reaction MoO2(acac)2(g) + 15/16 (CH3)3CNH2(g) → Mo(s) + 19/8 CH3CCC(CH3)O(g) + 15/16 CH3CN(g) + 29/8 H2O(g), acac: acetylacetonate | r2SCAN+rVV10//rev-vdW-DF2 (remark: this method missed its lab check, putting depositions too far uphill) | ΔEel for the reaction 8.79 eV | reaction Gibbs energy at 200 °C with all gaseous species at partial pressures of 1 bar 4.10 eV | reaction Gibbs energy at 300 °C with all gaseous species at partial pressures of 1 bar 3.20 eV | reaction Gibbs energy at 400 °C with all gaseous species at partial pressures of 1 bar 2.31 eV
alpha-gallium mononitride, substitutional Sn impurity at the Ga site next to a missing Ga atom, charge -1, spin 1/2, about C1 symmetry, nucleus: Sn with 4 N at 1.96 to 2.11 Å, part of the defect, 4.63 Å from the atom with the most spin | HSE06 (remark: the isotropic part lacks core polarization) | smallest-magnitude principal value of the ¹¹⁹Sn hyperfine tensor 7.20 MHz | ¹¹⁹Sn hyperfine A-tensor eigenvalue with the second-largest absolute value 8.01 MHz | largest-magnitude principal value of the ¹¹⁹Sn hyperfine tensor 8.64 MHz
gas-phase reaction GeMe3(OMe) → GeMe3 + OMe | PBE0-D3(BJ) | Ge-O bond distance to the departing ligand in the reactant complex 1.792 Å | total Wiberg-Mayer bond order to the leaving ligand 0.75 | reciprocal of the compliance constant of the bond that breaks 349 N/m | q_Bader(LG), reactant (LG = leaving group) -0.67 e | vertical bond dissociation energy, electronic energy only 391 kJ/mol
t-phase HfO2 (P42/nmc) with 6.25% Sc (cation-site basis) and 1.56% compensating O vacancies (O-site basis), Hf30Sc2O63 SQS supercell, one configuration, matched to the polar phase's (111) plane at 0% biaxial strain, own lowest-energy orientation | PBEsol (remark: not checked against measurements; the tetragonal cell is distorted, and is tetragonal only on average) | smallest of the three pseudocubic lattice parameters 5.066 Å | intermediate-length cell edge in the pseudocubic setting 5.113 Å | long-axis lattice parameter of the pseudocubic cell 5.131 Å
α-cristobalite SiO2(101) surface with 4.9 single silanol groups per nm², intact adsorbed ZrCl4, surface coverage 0.61 nm⁻² | r2SCAN on r2SCAN+rVV10 geometries | change in the vacuum energy level from the adsorbate-free to the adsorbate-covered surface 0.70 eV
substrate-free ZrO2 film 5 cation layers thick, cut parallel to the (111) plane of the cubic Fm-3m crystal, at -1.5% biaxial strain, bare, held to its symmetry | r2SCAN+rVV10 (remark: not checked against measurements; keeps its phase only while its symmetry is held; the k-mesh can miss a band edge) | ionisation energy I (mean of top and bottom faces) 7.37 eV | electron affinity χ (two-surface average) 3.28 eV | computed bandgap energy (counting any surface states) 4.09 eV
AlH3 on the (110) surface of tungsten | RPBE//rev-vdW-DF2 (remark: the same calculation in rev-vdW-DF2 missed its lab check on binding energies) | harmonic ΔG_ads at 200 °C, 10 Pa -1.86 eV | harmonic ΔG_ads at 300 °C, 10 Pa -1.62 eV | harmonic ΔG_ads at 400 °C, 10 Pa -1.39 eV
amorphous oxide with a metal composition of In:Ga:Zn = 4:2:3, In atom (bonded to 6 O; 3.76 Å from the defect) at interstitial H (charge -1; as a hydroxyl; nearest metals In at 2.6 Å, In at 2.7 Å, In at 3.0 Å, Zn at 3.0 Å and In at 3.2 Å) | LAK on r2SCAN geometries (remark: such values missed their lab check, which had only other elements; a learned potential made the glass; metals trap two of the electrons, and in HSE06 such forms are almost never as stable as charge +1) | ¹¹⁵In quadrupolar coupling constant C_Q -207 MHz